Simulation summary

| Formula | Space group | Functional | 44 component of the elastic stiffness tensor in Voigt notation [GPa] | 55 component of the elastic stiffness tensor in Voigt notation [GPa] | 66 component of the elastic stiffness tensor in Voigt notation [GPa] | 15 component of the elastic stiffness tensor in Voigt notation [GPa] | 25 component of the elastic stiffness tensor in Voigt notation [GPa] | 35 component of the elastic stiffness tensor in Voigt notation [GPa] |
|---|---|---|---|---|---|---|---|---|
| monoclinic Sr6RhRu2O12 | C2/m, #12 | r2SCAN | 63.7 | 63.4 | 108 | -0.3 | -0.6 | 0.6 |